First-principles data

crystal; symmetry; system; theory; remark; result
hexagonal Re3N; P-6m2; cell and coordinates from the r²SCAN meta-GGA; r2SCAN with spin–orbit coupling; -; average Fermi velocity 6.48 ×10⁵ m/s
gaseous NiCl2(cod); -; name: dichloro(1,5-cyclooctadiene)nickel; binary-encounter-Bethe (BEB) theory on Hartree-Fock orbitals with an ωB97M-V threshold; "not checked against measurements; Hartree-Fock's electronic state may differ from DFT's"; "kiz (Maxwellian, Te = 2 eV) 5.7e-16 m³/s; kiz (Maxwellian, Te = 3 eV) 4.8e-15 m³/s; kiz (Maxwellian, Te = 5 eV) 3.3e-14 m³/s; kiz (Maxwellian, Te = 10 eV) 1.8e-13 m³/s"
rupture of the Si–N linkage of Si(OH)3–NH2 (a molecular model of silicon nitride) on reaction with the F⁻ ion in water; -; plus 2 explicit H2O, etchant conc. 1 M, proceeding associatively; PBE0-D3(BJ)/SMD//B3LYP-D4; "this method missed its lab check; the change with temperature is unreliable; ωB97M-V's Si-N barriers are far below those from measured etch rates"; log10(k_Eyring/s⁻¹) per bond at 80 °C with 1 mol/L etchant 5.7
a-In–Ga–Zn–O with cation ratio In:Ga:Zn = 4:2:3; -; In atom (bonded to 6 O at 2.12 to 2.23 Å), no defects, quench #5; DFT (r2SCAN); "such values missed their lab check, which had only other elements; a learned potential made the glass"; "nuclear quadrupole interaction constant C_Q(¹¹⁵In) -114 MHz; asymmetry parameter of the nuclear quadrupole interaction 0.20"
cubic zinc-blende ZnO with 50% of the cations substituted by Be; -; cell and ions relaxed to zero stress, single Zn24Be24O48 SQS cell; HSE06 on r2SCAN+rVV10 geometries; not checked against measurements; "valence band edge relative to the wurtzite VBM, with levels aligned at the anions -0.01 eV; E_CBM − E_CBM(wurtzite), aligned at the anions -0.11 eV"
a-In–Ga–Zn–O with cation ratio In:Ga:Zn = 2:1:1; -; "Ga atom (bonded to 4 O; 2.72 Å from the defect) at an O vacancy holding one H (charge +1; as H on metal; the missing O was bonded to 2 Ga and 1 Zn; nearest metals Ga at 1.8 Å, Zn at 1.9 Å, Ga at 2.6 Å, Ga at 2.7 Å and Ga at 3.7 Å)"; DFT (r2SCAN); "not checked against measurements; a learned potential made the glass; without the cell's charged background, about 0.2 eV higher per unit of positive charge; with the core hole its sign may differ"; "initial-state gallium 1s core-electron binding energy minus its mean value in the film without defects 0.06 eV; ΔEB(Ga 1s, initial state) with respect to the same site in the defect-free cell 0.04 eV"
a Ge dangling bond (backed by two Si and one Ge) near the interface of SiO2 on relaxed Si0.5Ge0.5(001); -; 0.5 Å into the Si0.5Ge0.5 from interface 2; hybrid DFT (HSE06); one site in one model; "total spin magnetisation in charge state 0 1 Bohr magnetons; shortest bond length of the Ge atom, to Si, charge state 0 2.361 Å; intrinsic atomic orbital (IAO) partial charge of Ge in charge state 0 -0.08 e; max. Hirshfeld spin per atom (Ge, q = 0) 0.59 Bohr magnetons"
rutile GeO2; P42/mnm; Mo on Ge's site; DFT (r2SCAN); the spin is unsure; "no. of unpaired e⁻ (charge +2) 0.0; no. of unpaired e⁻ (charge +1) 1; no. of unpaired e⁻ (charge 0) 2; on-site magnetic moment of Mo in the +1 charge state, integrated over the PAW sphere 0.90 Bohr magnetons; on-site magnetic moment of Mo in the 0 charge state, integrated over the PAW sphere 1.68 Bohr magnetons"
alpha-alumina; R-3c; Si_i migration, path: the lowest for long-range travel within one plane, charge 0; hybrid DFT (HSE06); not checked against measurements; "minimum eigenvalue of ΔPij = Pij(saddle) − ⟨Pij(ground state)⟩, averaged over orientations, P being the elastic dipole tensor (positive for expansion) -34.0 eV; middle eigenvalue of ΔP = P_saddle − ⟨P_ground state⟩, with ⟨ ⟩ the average over orientations (positive for lattice expansion) 0.5 eV; highest principal value of the activation elastic dipole tensor (saddle point minus orientation-averaged ground state, positive for expansion) 14.6 eV"
Ga–Sb bond oxidation in GaCl2(H2O)-SbH2 (GaSb cluster model) by aqueous H2O2; -; explicit solvation by 3 extra waters, 1 molar etchant, oxidation in more than one elementary step; ωB97M-V/SMD//B3LYP-D4; "this method missed its lab check; includes the metal's uptake of water; the metal may hold too few waters"; "ΔEel(separated reactants → reactant complex) -52.7 kJ/mol; electronic energy of the intermediate relative to the separated reactants (with the bond whole and no new group other than water on the metal after the oxidant has split) -326.3 kJ/mol; electronic energy of the second transition state relative to the separated reactants (Ga-O forms and Ga-Sb breaks) -310.6 kJ/mol; relative electronic energy of the product complex (separated reactants set to zero) -395.1 kJ/mol"
monoclinic zirconia; P21/c; oxygen self-interstitial, charge +1, spin 1/2, about C1 symmetry, nucleus: O with 1 O at 1.36 Å and 3 Zr at 2.19 to 2.79 Å, part of the defect and with the most spin; r2SCAN on HSE06 geometries; this charge is never the stable one; Voronoi spin population of the atom 0.502 electrons
planar-constrained hexagonal h-GaN with 8.33% of the cations replaced by B; -; cell and ions relaxed to zero stress, single Ga44B4N48 SQS cell; DFT (PBEsol); not checked against measurements; "a lattice parameter 3.215 Å; lattice parameter c 4.944 Å"